Computed values

Crystal; Space group; System; measured; Method; Calculated band gap Eg [eV]
Rb2SrSn2Se4; C2/m; -; -; HISS; 1.30
V11Co(001) slab; Immm; 6.1 Å thin film; -; DFT (r2SCAN); 0.00
Rh2NiIn3(10-10) slab; P-3m1; 7.8 Å thin film; -; WC; 0.00
Sr2V2O7; -; film with its surfaces parallel to the (110) planes, ~12 Å thick, indexed on the ordered crystal's axes, outermost O replaced by Se; -; DFT (PBEsol); 2.09
Ta2NbWC4(110) slab; P4mm; 11.1 Å thin film; -; hybrid DFT (HSE06); 0.00
CaF2; P42/mnm; -; CaF2 (fluorite, Fm-3m): band gap 12.0 eV; DFT (PBEsol); 6.83
Lu2O3(0001) slab; R-3c; 9.8 Å thin film; bulk Lu2O3 (cubic, Ia-3): band gap 5.8 eV; hybrid DFT (HSE06); 3.31
ScZr2Ni2(100) slab; P4/mbm; 7.3 Å thin film; -; DFT-LDA; 0.00
CsZnAs; P4/nmm; -; -; hybrid DFT (HSE06); 0.60
BaAgCuAs2; P4/nmm; -; -; r2SCAN+SOC; 0.00
Ca2SrFeO6; I4/m; -; -; DFT (PBEsol); 0.00
Mo2Rh2Pt5; C2/m; -; -; hybrid DFT (HSE06); 0.00
IrCo(11-20) slab; P-6m2; 7.9 Å thin film; -; hybrid DFT (HSE06); 0.00
NbRu3Co2Al4(110) slab; P4mm; 8.5 Å thin film; -; hybrid DFT (HSE06); 0.00
Ba4SiGe7; R3; -; -; sX-LDA; 0.16
Ca2Cu2Ga; C2/c; (010) surface, 5.6 Å film; -; DFT (PBEsol); 0.00
MgLaCu2Ga2; P-3m1; -; -; SG4; 0.00
BaAg5Zn2(100) slab; Immm; 10.4 Å thin film; -; hybrid DFT (HSE06); 0.00
Mg2CdSe3; Cc; -; -; hybrid DFT (HSE06); 2.86
MgSc3In2; P4/mmm; -; -; hybrid DFT (HSE06); 0.00
PrMn2Ge2(100) slab; I4/mmm; 3.9 Å thin film; -; PBEsol+SOC; 0.00
SnSO5; C2/c; -; -; PBEsol+D3(BJ); 3.08
BaSrZr2O6(100) slab; I-42m; 8.7 Å thin film; -; PBE0@PBE; 5.98
SnPbSi4Ge6; C2; -; -; B3PW91; 1.14